DFT results

crystal & system & functional & remark & segregation energy from a substitutional site in bulk Cu (negative if bound) [eV] \\
\hline
Al segregant at the Σ11 (113)[1-10] STGB in fcc Cu & on a Cu site at a distance of 1.2 Å from the grain boundary plane, 1 solute atom per 0.85 nm² of boundary & DFT-r2SCAN & this method missed its lab check & 0.00 \\